DFT results

Compound	Symmetry	Case	Functional	Remark	Ionization energy [eV]
CaOBr	-	Se(Br) defect in a sheet, substitution level 1/8	HSE06 hybrid DFT	doubtful	7.39
rhombohedral Po₃Bi₂	R3̄m, No. 166	nanosheet, 1-layer	PBEsol+D3	-	4.82
Lu2S2Te	Immm	(010) surface, 13.1 Å film	r2SCAN+D3(BJ)-ATM+SOC	-	5.60
tetragonal RbSrSb	P4/nmm, No. 129	(100)-oriented surface, 5.6 Å slab	HSEsol	-	2.68